Simulation summary

PBE0 predicts that Cd2Mg6Se9Te3Zn4 (Pm) (lattice parameters set to Mg6Cd2Zn4Te3S9 values) has a calculated Eg of 1.91 eV.